{"compound": "AsSO3F", "space_group": "P21/m, monoclinic", "method": "DFT (r2SCAN)", "energy of formation [eV/atom]": -1.36}
{"compound": "Ba6MgZnSe8", "space_group": "R32, rhombohedral", "method": "DFT (r2SCAN)", "energy of formation [eV/atom]": -2.03}
{"compound": "BaAuAgGe2", "space_group": "I-4m2, tetragonal", "method": "hybrid DFT (HSE06)", "remark": "doubtful: it includes the strain energy of another functional's geometry", "energy of formation [eV/atom]": -0.42}
{"compound": "Ta2Al", "space_group": "P63/mmc, hexagonal", "lab value": "Ta2Al (P42/mnm): formation enthalpy = -34.2 kJ/mol (298 K, Knudsen effusion mass spectrometry)", "method": "hybrid DFT (HSE06)", "energy of formation [eV/atom]": -0.19}
{"compound": "Ca2VI6", "space_group": "P-31m, trigonal", "method": "PET-OMat-S+D3(BJ) (machine-learned potential)", "energy of formation [eV/atom]": -1.52}
{"compound": "NaClF2", "space_group": "P63/mmc", "method": "TM", "energy of formation [eV/atom]": -1.68}
{"compound": "RbCdLaF6", "space_group": "P312, trigonal", "method": "DFT (r2SCAN)", "energy of formation [eV/atom]": -3.36}
{"compound": "ordered Zr1.5Hf0.5N", "space_group": "Amm2, orthorhombic", "method": "DFT (PBEsol)", "energy of formation [eV/atom]": -1.37}
{"compound": "Sn3Ge2Si", "space_group": "I-4m2, tetragonal", "method": "SevenNet-0 (machine-learned potential)", "energy of formation [eV/atom]": 0.07}
{"compound": "Ti6PdAu", "space_group": "Pm-3", "method": "DFT (r2SCAN)", "energy of formation [eV/atom]": -0.37}
{"compound": "HfAu4Zn", "space_group": "Cmmm, orthorhombic", "method": "hybrid DFT (HSE06)", "energy of formation [eV/atom]": -0.42}
{"compound": "ordered Ge0.75Si0.25", "space_group": "P-4m2, tetragonal", "method": "DFT (PBEsol)", "energy of formation [eV/atom]": 0.01}
{"compound": "MgBeGe2P4", "space_group": "I-4", "method": "PET-OMAD-S (machine-learned potential)", "energy of formation [eV/atom]": -0.24}
{"compound": "CuPbGeAs3", "space_group": "P1, triclinic", "method": "BEEF-vdW", "remark": "doubtful: it includes the strain energy of another functional's geometry", "energy of formation [eV/atom]": 0.07}
{"compound": "Ti4Mg3", "space_group": "P6/mmm", "method": "DFT (r2SCAN)", "energy of formation [eV/atom]": 0.32}
{"compound": "RuPtCuAl", "space_group": "Pmmm, orthorhombic", "method": "OFR2", "energy of formation [eV/atom]": -0.39}
{"compound": "Ni2CuIn", "space_group": "I4/mmm", "method": "MS-B86bl", "energy of formation [eV/atom]": -0.06}
{"compound": "GaBiO4", "space_group": "Cmmm, orthorhombic", "method": "DFT (r2SCAN)", "energy of formation [eV/atom]": -1.35}
{"compound": "CsK2TlF4", "space_group": "Cm, monoclinic", "method": "DFT (LDA)", "energy of formation [eV/atom]": -2.56}
{"compound": "Hg6Se4TeS", "space_group": "Cm", "method": "hybrid DFT (HSE06)", "energy of formation [eV/atom]": -0.29}
{"compound": "BaMg2AgZn", "space_group": "I4mm", "method": "hybrid DFT (HSE06)", "energy of formation [eV/atom]": -0.18}
{"compound": "NbTiGe2", "space_group": "P2/m, monoclinic", "method": "GAM", "energy of formation [eV/atom]": -0.40}
{"compound": "CdP2", "space_group": "P63/mmc, hexagonal", "method": "DFT (LDA)", "remark": "doubtful: it relaxed to a cell whose proportions differ from the given one's by over 8%", "energy of formation [eV/atom]": 0.10}
{"compound": "LiYPdGe", "space_group": "F-43m", "method": "DFT (r2SCAN)", "energy of formation [eV/atom]": -0.79}